Compound; Space group; System; Functional; Cell volume per atom [Å³ per atom]
rhombohedral Cr3 Mo3 Si2; R32; 1/1 superlattice; PBEsol; 12.8